DFT results

Within r2SCAN meta-GGA, a (100) film of Ba2Cu2O3 (about 13 Å thick (on the ordered crystal's own axes)) is found to have a valence band maximum below the vacuum level of 3.48 eV.

The (100) surface of K4H3F in I4/mmm (13.7 Å film) was studied in rMS-RPBEl, where its E<sub>vac</sub> − E<sub>CBM</sub> equals 0.60 eV.

As at the O position (As<sub>O</sub>) in a sheet of GeO (germanium(II) oxide) (dopant: As, 6.25%) was studied in r²SCAN+SOC, where its work function equals 5.15 eV.

hexagonal Sr<sub>5</sub>Bi<sub>3</sub> in P6<sub>3</sub>/mcm, no. 193 was studied in HSEsol, where its DOS within ~0.4 eV of E<sub>F</sub> equals 0.238 states/eV per atom.

Within r2SCAN meta-GGA, O at the N position (O<sub>N</sub>) (next to 6 Nb) in hexagonal HfTa<sub>2</sub>Nb<sub>3</sub>N<sub>6</sub> in P-6m2, no. 187 (1 out of 24) is found to have a DOS within ~0.4 eV of E<sub>F</sub> of 0.190 states/eV per atom.

monoclinic CsAlTe<sub>2</sub> in C2/c, no. 15 was studied in PET-MAD-S 1.6 (machine-learned potential), where its V/N equals 41.7 A^3/atom.

Within DFT (PBEsol), a (110) slab of tetragonal Cr<sub>8</sub>Co in I4/mmm, no. 139 (slab thickness = 11.9 Å) (remark: doubtful) is found to have a work function of 5.05 eV.

Within r2SCAN meta-GGA, a (100) slab of orthorhombic UPb<sub>2</sub> in Cmmm, no. 65 (slab thickness = 6.7 Å) is found to have a net magnetic moment μ of 0.66 μB per atom.

Within HSE06 hybrid DFT, trigonal Na<sub>2</sub>PtC<sub>6</sub>N<sub>6</sub> in P-31m, no. 162 is found to have a calculated bandgap energy of 7.21 eV.

Within HSE06 hybrid DFT, a (10-10) film of K<sub>2</sub>AlF<sub>6</sub> (thickness ≈ 10 Å, indices referred to the ordered cell, Cs substituted for the outermost K) is found to have a calculated bandgap energy of 0.00 eV.

CuFeCoGe2 in Pmma was studied in r2SCAN meta-GGA (remark: doubtful: the cells may be in different spin or electronic states, so their differences needn't come from the stated change), where its V/N equals 12.5 A^3/atom.

The (010) surface of In3Ga2PSb4 in Imm2 (8.8 Å film) was studied in HSE06 hybrid DFT (remark: doubtful: it includes the strain energy of another functional's geometry), where its surface energy σ equals 0.47 J/m^2.